First-principles data

When a vacancy on the cadmium sublattice complexed with a bromine-on-tellurium substitution in zincblende CdTe (charge -1, atom: Cd with 3 Te at 2.82 Å and 1 Br at 2.84 Å, 2.8 Å from the defect) is calculated with r2SCAN ΔSCF (remark: such values missed their lab check, which had only other elements), the Cd 3d BE shift vs. pristine crystal is 0.05 eV, the initial-state contribution to the Cd 3d core-level shift relative to the perfect crystal is -0.05 eV and the ΔEB(Cd 3d) due to final-state effects (vs. the pristine host) is 0.10 eV.